Computed values

PET-OMat-S (machine-learned potential) gives orthorhombic Ru$_{2}$PtNiSi$_{4}$ (space group Amm2) a lowest optical phonon frequency at Γ (imaginary shown as negative) of 89.89 cm⁻¹. PET-OMat-S (machine-learned potential) predicts that hexagonal MgZnSn (space group P6$_{3}$/mmc) has a lowest optical phonon frequency at Γ (imaginary shown as negative) of 39.37 cm⁻¹. PET-OMat-S (machine-learned potential) predicts that tetragonal CaRuCuSi$_{2}$ (space group I-4m2) has a lowest optical phonon frequency at Γ (imaginary shown as negative) of 150.1 cm⁻¹. HSE06+D3(BJ) predicts that C7H13Cl2N (space group P212121) (at 1 GPa) (remark: doubtful: the cell isn't fully relaxed) has a lowest optical phonon frequency at Γ (imaginary shown as negative) of 34.11 cm⁻¹.